{"formula": "α-Al2O3", "sg": "R-3c", "case": "Pt on Al's site, charge +1, no free-carrier scattering, 1e20 defects/cm³", "xc": "HSE06 (partly with r2SCAN force constants) + T-matrix and Boltzmann transport", "remark": "the same calculation in r2SCAN missed its lab check on dopants that give free carriers", "average phonon-defect scattering rate at 2 THz due to the mass difference only [ns⁻¹]": 5.3, "average phonon-defect scattering rate at 3 THz due to the mass difference only [ns⁻¹]": 100, "average phonon-defect scattering rate at 4 THz due to the mass difference only [ns⁻¹]": 540, "average phonon-defect scattering rate at 6 THz due to the mass difference only [ns⁻¹]": 79, "average phonon-defect scattering rate at 8 THz due to the mass difference only [ns⁻¹]": 68, "average phonon-defect scattering rate at 12 THz due to the mass difference only [ns⁻¹]": 42}
{"formula": "MgO (magnesium oxide)", "sg": "Fm3̄m, cubic", "case": "Sb-for-Mg substitution (SbMg), net charge +1 per defect, number density 1 x 10^20/cm^3, scattering by free charge carriers excluded", "xc": "r2SCAN + T-matrix and Boltzmann transport", "remark": "this method missed its lab check on dopants that give free carriers", "average phonon-defect scattering rate at 2 THz due to the mass difference only [ns⁻¹]": 2.4, "average phonon-defect scattering rate at 3 THz due to the mass difference only [ns⁻¹]": 32, "average phonon-defect scattering rate at 4 THz due to the mass difference only [ns⁻¹]": 400, "average phonon-defect scattering rate at 6 THz due to the mass difference only [ns⁻¹]": 68, "average phonon-defect scattering rate at 8 THz due to the mass difference only [ns⁻¹]": 29, "average phonon-defect scattering rate at 12 THz due to the mass difference only [ns⁻¹]": 21}